First-principles data

crystal; symmetry; theory; remark; Curie–Weiss temperature [K]
Al10Fe2Th; Cmcm; r²SCAN; The state that began with all its spins parallel has lost its moments, and lies 9.6 meV per spin above this order in r2SCAN, which is far less than parallel spins do in the model. So its spins don't follow the model, and none of these values can be relied on; -335